Q: What does DD-r2SCAN give for the Fe-Ca pair (FeGa–CaGa) in monoclinic Ga2O3 (ground-state structure at each charge state q) (remark: the supercell may bias an open shell's anisotropy; not checked against measurements)?
A: The ∂E^f/∂ε_biax, (001) plane, tensile ε > 0, q = -1, E_F = VBM is -276 meV/% and the dE_f/dε (uniaxial stress ∥ [100], tensile ε > 0, q = -1, E_F = E_VBM) is -61 meV/%.

Task: estimate the DFT (r2SCAN) result for the W-La pair (WHf–LaHf) in monoclinic HfO2 (ground-state structure at each charge state q) (remark: the supercell may bias an open shell's anisotropy; not checked against measurements).
Answer: rate of change of formation energy with (001) in-plane biaxial tensile strain at charge 0 -182 meV/% and strain derivative of the defect formation energy under uniaxial tension along [100], charge state 0 -64 meV/%